Compound, Symmetry, Theory, Calculated energy band gap [eV]
Cu2CdGeS3Se, "Cm, No. 8", HSE03, 1.27